{"formula": "Cd2ZnTe2Se(100)", "sg": "Cmc21", "case": "CdTe-terminated, with ZnSe beneath, from the bulk band edges", "xc": "r2SCAN+rVV10", "electron affinity χ [eV]": 4.23}
{"formula": "Cd4ZnTe5", "sg": "R3m", "case": "N on Te's site, site 3a at 0 0 0.95, in the growth that favours it most", "xc": "r2SCAN+rVV10 with HSE06 band edges", "midgap formation energy [eV]": 2.58}
{"formula": "Ba2ZnTeO6(0001)", "sg": "R-3m", "case": "terminated by half a layer of Zn, with Ba beneath and, on the other side, terminated by half a layer of Zn, with BaO3 beneath", "xc": "r²SCAN", "average surface formation energy [J/m²]": 1.16, "filled surface-state position with respect to the VB maximum [eV]": 0.29, "unoccupied surface-state depth (Ec − Ess) [eV]": 1.86, "average tensile surface stress (τ11 + τ22)/2 [N/m]": 0.0}
{"formula": "GaTeF", "sg": "Pnnm", "xc": "r2SCAN+rVV10", "energy above the convex hull [meV atom⁻¹]": 98, "cohesive energy [eV/atom]": 3.56, "crystallographic density Dx [g/cc]": 5.23, "energy of formation including the spin-orbit interaction [eV/atom]": -1.417}
{"formula": "CrMoO4", "sg": "Cmm2", "xc": "r²SCAN", "first-neighbor distance r(Cr–O) [Å]": 1.90, "first-neighbor distance r(Mo–O) [Å]": 1.90}
{"formula": "CuZn2IrO6(10-2)", "sg": "P21/c", "case": "terminated by half a layer of Cu, with O beneath", "xc": "r²SCAN", "specific surface energy [J/m²]": 1.02}
{"formula": "ordered Zr0.75Ti0.25O2(001)", "sg": "I-42m", "case": "terminated by 2 O, with ZrTi beneath, from the bulk band edges", "xc": "HSE06", "E_vac − E_VBM [eV]": 8.67}
{"formula": "ordered Ga0.5Al0.5Sb", "sg": "I-42d", "case": "neutral Al vacancy, Al-rich", "xc": "r2SCAN+rVV10", "defect formation energy (no ionic relaxation) [eV]": 3.20}